Computed values

Mg2Sn2GeO8 in C2 by r2SCAN meta-GGA => mixing energy relative to Mg2Ge3O8 and Mg2Sn3O8 in the C2/m structure 18.57 meV atom⁻¹